Computed values

Q: What does RPBE//rev-vdW-DF2 give for the reaction CHCHCCHCHCHC* → CCHCHCHC* + C2H2* on Rh(100)?
A: The E_a from the adsorbed reactant is 1.14 eV.

Q: What does optB88-vdW//rev-vdW-DF2 give for the reaction Ir(CH2CHCHCH2)(Cp)* → Ir(CH2CHCHCH2)* + (Cp)* on Ir(111) precovered with 5.6 NH per nm² (slab area 1.61 × 10⁻¹⁴ cm² per cell) (remark: the same calculation in rev-vdW-DF2 missed its lab check on clean surfaces' barriers; the layer rearranges into a lower form than its reference; the layer has a lower arrangement that the search missed; counts from the reactant's rearranged layer; the top may be too high, as its layer is in a higher form than the reactant's; the search may have missed a lower arrangement of the layer; DFT didn't follow the whole path)?
A: The E_a from the adsorbed reactant is 2.27 eV.

Q: What does r2SCAN+rVV10//rev-vdW-DF2 give for the reaction Hdmap* → dmap* + H* on Al-terminated Ni2Al3(10-11) (Hdmap: 1-dimethylamino-2-propanol, dmap: 1-dimethylamino-2-propoxide) (remark: the same calculation in rev-vdW-DF2 missed its lab check)?
A: The E_a from the adsorbed reactant is 0.29 eV and the saddle-point energy with respect to the gaseous reactant is -1.19 eV.

Task: estimate the RPBE//rev-vdW-DF2 result for the reaction MoHCp(CO)3* → MoCp(CO)3* + H* on Mo(110) precovered with 11.4 O per nm² (1.75 nm² cell) (remark: a bond is so stretched that an adsorbate may be little more than its pieces; it may split as it lands; the layer has a lower arrangement that the search missed).
Answer: E_a from the adsorbed reactant 0.70 eV